the learned potential PET-MAD, at its own relaxed structure and not DFT's run on TaReN3 (Pnma, orthorhombic) finished: volume in a learned potential, at its own relaxed structure = 9.62 Å³ per atom, formation energy in a learned potential, at its own relaxed structures = -0.528 eV per atom, energy above rivals in a learned potential, at its own relaxed structures = 181 meV per atom
the learned potential PET-OMATPES, at its own relaxed structure and not DFT's run on CdNi2Se4 (Fd-3m, cubic) finished: volume in a learned potential, at its own relaxed structure = 20.83 Å³ per atom, formation energy in a learned potential, at its own relaxed structures = -0.372 eV per atom, energy above rivals in a learned potential, at its own relaxed structures = 95 meV per atom